{"compound": "amorphous Ga-Zn-O with Ga:Zn = 5:1", "system": "O atom (bonded to 3 Ga; 2.40 Å from the defect) at an O vacancy (charge +2; the missing O was bonded to 3 Ga and 1 Zn; nearest metals Ga at 1.9 Å, Zn at 2.4 Å, Ga at 2.4 Å, Ga at 2.5 Å and Ga at 3.2 Å)", "method": "LAK on r2SCAN geometries", "remark": "such values missed their lab check; a learned potential made the glass", "¹⁷O quadrupolar coupling constant C_Q [MHz]": 6.13}
{"compound": "La-doped m-Hf0.5Zr0.5O2 (P21/c), 6.25 cat% La, with 1.56% compensating O vacancies", "system": "clamped to the polar phase's (111) plane at 0% biaxial strain, in its own lowest orientation, one quasi-random Hf15Zr15La2O63 cell", "method": "r2SCAN+rVV10", "remark": "not checked against measurements; the monoclinic phase is strongly distorted", "energy relative to the polar orthorhombic Pca2_1 film [meV per formula unit]": 64.8}
{"compound": "the reaction MoBr* + H* → Mo* + HBr* on Si-terminated Mo5Si3(110)", "method": "rev-vdW-DF2", "remark": "this method puts whole depositions too far uphill", "reaction energy relative to isolated adsorbed species, without coadsorbate interactions [eV]": 2.54}
{"compound": "4L WSe2 (AbA-CaC-BcB-CbC)", "system": "sites lettered from the bottom, anions in capitals", "method": "r2SCAN+rVV10", "remark": "not checked against measurements", "average electrostatic potential at the atoms of layer 2 relative to those of layer 1 (layers numbered from the bottom) [mV]": 54.8, "sheet density of electrons donated by layer 1 to layer 2 above [×10¹² cm⁻²]": -1.49, "average electrostatic potential at the atoms of layer 3 relative to those of layer 2 (layers numbered from the bottom) [mV]": 48.3, "sheet density of electrons donated by layer 2 to layer 3 above [×10¹² cm⁻²]": -1.46, "average electrostatic potential at the atoms of layer 4 relative to those of layer 3 (layers numbered from the bottom) [mV]": -6.8, "sheet density of electrons donated by layer 3 to layer 4 above [×10¹² cm⁻²]": 0.10}